Simulation summary

Calculations on the N-vacancy pair (N(O)–Va(In)) in monoclinic Ga1 In1 O4 Zn1 [P2/m] (Ga and Zn ordered in rows, charge +1, spin 1/2, on the In site with 6 O at a mean 2.19 Å and the O site with 1 Ga and 3 In at a mean 2.15 Å, about C1 symmetry, nucleus: In with 6 O at 2.08 to 2.44 Å, 3.32 Å from the atom with the most spin) with HSE06 hybrid DFT (remark: the isotropic part lacks core polarization) yield an A_iso(¹¹⁵In) of 88.4 MHz and a ¹¹⁵In anisotropic HF coupling A_aniso (A∥ = A_iso + 2A_aniso) of 5.77 MHz.

With HSE06 hybrid DFT, we obtain for a substitutional Au impurity at the In site in bixbyite In2O3 [Ia-3] (charge +1, spin 1/2, on the In site with 6 O at a mean 2.18 Å, about Ci symmetry, nucleus: In with 6 O at 2.11 to 2.23 Å, 3.84 Å from the atom with the most spin, mean of 2 alike) (remark: this charge is never the stable one; the isotropic part lacks core polarization) an A_iso(¹¹⁵In) of -5.13 MHz and a ¹¹⁵In anisotropic HF coupling A_aniso (A∥ = A_iso + 2A_aniso) of 0.56 MHz.

Calculations on a substitutional Ge impurity at the P site in ZB InP (charge 0, spin 1/2, about C1 symmetry, nucleus: In with 3 P at 2.56 to 2.57 Å and 1 Ge at 2.57 Å, 2.57 Å from the atom with the most spin) with PBEsol on HSE06 geometries (remark: sensitive to the k-mesh; the isotropic part lacks core polarization) yield an A_iso(¹¹⁵In) of -55.6 MHz and a ¹¹⁵In anisotropic HF coupling A_aniso (A∥ = A_iso + 2A_aniso) of -1.03 MHz.

Calculations on the In-In pair (In(Sn)–In(Sn)) in rutile SnO2 (charge +1, spin 3/2, about C1 symmetry, nucleus: In with 6 O at 2.07 to 2.30 Å, part of the defect, 2.29 Å from the atom with the most spin) with PBEsol on HSE06 geometries (remark: a lower, rearranged state exists; a state with opposed spins is lower; the ground state is unsure; not a gapped ground state in this method; the isotropic part lacks core polarization) yield an A_iso(¹¹⁵In) of -42.6 MHz and a ¹¹⁵In anisotropic HF coupling A_aniso (A∥ = A_iso + 2A_aniso) of -0.44 MHz.